Computed values

r2SCAN on HSE06 geometries gives a substitutional Au impurity at the Si site in 4H-SiC (4H polytype, charge -1, spin 1, on the hexagonal site of Si, about Cs symmetry, nucleus: C with 3 Si at 1.83 to 1.84 Å and 1 Au at 2.14 Å, 2.14 Å from the atom with the most spin, mean of 2 alike) (remark: the ground state is unsure) a Voronoi atomic spin population ρ of 0.333 electrons.
PBEsol on HSE06 geometries gives a substitutional La impurity at the Hf site paired with a substitutional W impurity at the Hf site in monoclinic HfO₂ (P2₁/c) (charge -2, spin 3/2, about C1 symmetry, nucleus: La with 7 O at 2.24 to 2.48 Å, part of the defect, 3.83 Å from the atom with the most spin) a Voronoi atomic spin population ρ of 0.016 electrons.